First-principles data

We ran r²SCAN on the (100) facet of La2Ni2Zn (space group Immm, #71) (4.3 Å thick film) and found that its work function is 2.80 eV.